Simulation summary

With MACE-MPA-0 (machine-learned potential), we obtain for orthorhombic Nb₄CoNi₅Al₂ [Amm2] (remark: doubtful: the cell and its end members may not have kept one structure) an energy of mixing from Nb2Co3Al and Nb2Ni3Al in the P63/mmc structure of -2.845 meV/atom. Calculations on a sheet of In3Ga3SSe5 [Cm] (1 layer) with HISS yield a theoretical smallest direct gap of 2.887 eV. With DFT-HSE06, we obtain for a (110) slab of orthorhombic BaSrCdPBi [Cmc2₁] (13.3 Å thick film) a surface energy of 0.67 J/m2. Calculations on monoclinic TaAu₄ [C2/m] with v2-sregTM yield a density of states within about 0.4 eV of the Fermi level of 0.655 states/eV per atom. With DFT-r2SCAN, we obtain for a (110) slab of monoclinic Cr₃Rh₇ [C2/m] (14.4 Å thick film) (remark: not the ground state; doubtful: it includes the strain energy of another functional's geometry) a surface energy of 2.49 J/m2. With DFT-r2SCAN, we obtain for the neutral Va_{Ga} defect (site 2 of 2) in tetragonal CuGa₅Te₈ [P4̄2m] (28-atom supercell, referenced to the pure elements) a formation energy of 2.28 eV. Calculations on the (110) surface of MoNi2Cu [P4/mmm] (3.7 Å film) with DFT-PBEsol yield a work function of 4.81 eV. Calculations on monoclinic NbTi₂Mo₂S₁₀ [Cm] with r2SCAN+D3(BJ)-ATM yield a density of states within about 0.4 eV of the Fermi level of 0.469 states/eV per atom. With DFT-r2SCAN, we obtain for a (010) slab of orthorhombic Ge₃O₄ [Pbam] (20.9 Å thick film) an ionization energy of 5.84 eV. With DFT-PBEsol, we obtain for orthorhombic Bi₂GeO₅ [Cmc2₁] an onset of strong absorption (10 per μm) of 3.745 eV, a reflectance at 589 nm of 18.89 %, a refractive index at 589 nm of 2.538, an extinction coefficient at 589 nm of 0.000, a refractive index at 193 nm of 2.408 and an extinction coefficient at 193 nm of 1.504. With rVV10, we obtain for monoclinic HfSnPtSe₆ [Cm] a hole mass (harmonic mean over directions) of 0.353 m_e, a shear modulus (Hill average) of 17.79 GPa, a Young's modulus (Hill average) of 45.78 GPa and a Poisson's ratio (Hill average) of 0.286. With DFT-r2SCAN, we obtain for B substituting for C in Zr8C3N4O [R-3m] (1 in 6) a substitution energy of 0.89 eV. Calculations on monoclinic InGeTe₃ [P2₁/m] with MACE-MPA-0 (machine-learned potential) (remark: doubtful: it relaxed to a cell whose proportions differ from the given one's by over 8%; without LO-TO splitting) yield a highest zone-center phonon frequency of 178 cm-1. With DFT-r2SCAN, we obtain for Pt3AuPd2Cu6 [I4mm] a formation energy of -0.14 eV/atom. With SOGGA, we obtain for the neutral Co_{Ge} defect in cubic Ba₃Co₄Ge₄ [I4̄3m] (33 atoms per supercell) a density of states within about 0.4 eV of the Fermi level of 0.857 states/eV per atom, a spin polarisation near the Fermi level of -13.63 %, a net spin moment of the cell of 4.205 μB and a largest spin moment on one atom of 1.722 μB. With PET-OMat-S (machine-learned potential), we obtain for a neutral Ru interstitial in TaRu3B [Pm-3m] (40-atom cell, from the pure elements) a formation energy of 4.12 eV. Calculations on orthorhombic Hf₃Sc₃Au₈ [Amm2] with DFT-r2SCAN yield a density of 14.01 g/cm³, a mean distance to the nearest neighbour of 2.844 Å, a lattice constant a of 5.010 Å, a lattice constant b of 5.016 Å, a lattice constant c of 21.18 Å and a mean distance from Sc to its 5 nearest neighbours of 2.868 Å. With DFT (LDA), we obtain for a (001) slab of monoclinic Cu₆Zn₅Ge [P2/m] (6.4 Å thick film) (remark: doubtful) a density of states within about 0.2 eV of the Fermi level of 0.321 states/eV per atom. Calculations on the (111) surface of Co8N [Fm-3m] (16.4 Å film) with PBEsol+DMFT yield a largest lasting moment of a d shell in the paramagnet of 1.545 μB, a largest instantaneous moment of a d shell of 1.865 μB and a mass enhancement of the quasiparticles of 2.600. With BEEF-vdW, we obtain for a (101̄0) slab of hexagonal Ni₇Cu₂ [P6̄2m] (11.7 Å thick film) (remark: doubtful: it includes the strain energy of another functional's geometry) a surface energy of 1.64 J/m2. With DFT-HSE06, we obtain for monoclinic Pb₄Sn₃S₇ [Cm] a theoretical widest gap near the Fermi level of 0.265 eV and a theoretical gap between filled and empty levels of 0.265 eV. Calculations on triclinic SrB₂SnS₆ [P1̄] with DFT-HSE06 yield a theoretical band gap of 2.13 eV. With DFT-PBEsol, we obtain for the Al_{Si} defect (site 3 of 4) in monoclinic ordered Sn₀.₅Ge₀.₅Si₂N₄ [Pm] (substituted fraction x = 1/8) a substitution energy of 1.61 eV. With MS-PBEl, we obtain for a (0001) slab of hexagonal Li₂ZnSi [P6₃/mmc] (8.1 Å thick film) a density of states within about 0.2 eV of the Fermi level of 0.105 states/eV per atom. Calculations on a (100) slab of orthorhombic HfWO₄ [Cmmm] (13.5 Å thick film) with rev-vdW-DF2 yield a density of states within about 0.2 eV of the Fermi level of 0.387 states/eV per atom. With MS-PBEl, we obtain for monoclinic Sc₂MnAlC [C2/m] a density of states within about 0.4 eV of the Fermi level of 0.355 states/eV per atom. With r2SCAN+SOC, we obtain for the Mg_{Ca} defect in orthorhombic CaTl₂O₄ [Cmcm] (substituted fraction x = 1/6) (remark: doubtful: it includes the strain energy of another functional's geometry) a substitution energy of 1.87 eV. Calculations on cubic Sc₂RuCo [Fm3̄m] with HSE12s yield a theoretical band gap of 0.00 eV. With DFT-PBEsol, we obtain for tetragonal ordered EuRhAl₄Si₀.₅Ge₁.₅ [I4mm] a net magnetic moment of 0.85 μB/atom. With DFT-r2SCAN, we obtain for the As_{Se} defect in tetragonal Cu₂PdGeSe₄ [I4̄2m] (substituted fraction x = 1/16) a density of states within about 0.4 eV of the Fermi level of 0.523 states/eV per atom. Calculations on the In_{Mg} defect in tetragonal Ca₄MgAg₅ [P4/mmm] (substituted fraction x = 1/4) with DFT (LDA) yield a density of states within about 0.4 eV of the Fermi level of 0.549 states/eV per atom. Calculations on tetragonal CaPb₇Se₈ [P4/mmm] (dopants far apart) with SevenNet-l3i5 (machine-learned potential) yield an interaction energy of the pair (negative for attraction) of -0.021 eV.